Compound  Functional  Decimal logarithm of the hole number density per cubic centimetre  Acceptor ionization energy [eV]  log₁₀ of the concentration of compensating charges in cm⁻³
CdTe with 10^16.9 sodium dopant atoms per cubic centimetre, synthesized at 650 °C with the anion share set to 1  VASP (PBEsol)  17.54  0.0498  15.37